Simulation summary

According to ωB97X-D3(BJ), the gas-phase silylation Al(CH3CH(CH3)O)(CH3)2 + SiH4 → Al(CH3CH(CH3)O)(SiH3)(CH3) + CH4 has an activation entropy at 298 K and 1 bar (from separated reactants, singlet path) of -151.4 J/(mol K) and a zero-point contribution to the activation enthalpy (from separated reactants, singlet path) of 1.3 kJ/mol.
At the ωB97X-D3(BJ) level, the gas-phase insertion TiCpCl3 + SiCl2 → Ti(SiCl3)CpCl2 shows an activation entropy at 298 K and 1 bar (from separated reactants, singlet path) of -192.2 J/(mol K) and a zero-point contribution to the activation enthalpy (from separated reactants, singlet path) of 2.8 kJ/mol.
At the ωB97X-D3(BJ) level, the gas-phase oxidative addition Ir(acac)(cod) + NH3 → IrH(acac)(NH2)(cod) (acac: acetylacetonate, cod: 1,5-cyclooctadiene) shows an activation entropy at 298 K and 1 bar (from separated reactants, singlet path) of -143.2 J/(mol K) and a zero-point contribution to the activation enthalpy (from separated reactants, singlet path) of -2.5 kJ/mol.
According to ωB97X-D3(BJ), the gas-phase reaction Si(OCH3)3(CH2CH2CH3) + Si(OH)(NH2)3 → Si(NH2)3(OSi(OCH3)2(CH2CH2CH3)) + CH3OH (second reactant: a molecular model of a silanol on nitride; surface modeled: silicon nitride) has an activation entropy at 298 K and 1 bar (from separated reactants, singlet path) of -227.1 J/(mol K) and a zero-point contribution to the activation enthalpy (from separated reactants, singlet path) of 0.2 kJ/mol.
At the ωB97X-D3(BJ) level, the gas-phase reaction HF + SiCl(OSiH3)3 → HCl + SiF(OSiH3)3 (second reactant: a molecular model of a chloride; surface modeled: silica) shows an activation entropy at 298 K and 1 bar (from separated reactants, singlet path) of -175.9 J/(mol K) and a zero-point contribution to the activation enthalpy (from separated reactants, singlet path) of 5.7 kJ/mol.
At the ωB97X-D3(BJ) level, the gas-phase reaction HfCp2Cl2 + SiH(NH2)3 → HfHCp2Cl + SiCl(NH2)3 (second reactant: a molecular model of a hydride on nitride; surface modeled: silicon nitride) shows an activation entropy at 298 K and 1 bar (from separated reactants, singlet path) of -203.0 J/(mol K) and a zero-point contribution to the activation enthalpy (from separated reactants, singlet path) of 4.2 kJ/mol.
According to ωB97X-D3(BJ), the gas-phase abstraction pathway from SiH<sub>2</sub>I<sub>2</sub> + CH<sub>3</sub> to SiHI<sub>2</sub> + CH<sub>4</sub> has an activation entropy at 298 K and 1 bar (from separated reactants, doublet path) of -112.6 J/(mol K) and a zero-point contribution to the activation enthalpy (from separated reactants, doublet path) of 1.0 kJ/mol.
At the ωB97X-D3(BJ) level, the gas-phase abstraction Ru(EtCp)(dmpd) + OH → Ru(CH3C(CH2)CHC(CH2)CH2)(EtCp) + H2O (dmpd: 2,4-dimethylpentadienyl) shows an activation entropy at 298 K and 1 bar (from separated reactants, doublet path) of -151.1 J/(mol K) and a zero-point contribution to the activation enthalpy (from separated reactants, doublet path) of -4.5 kJ/mol.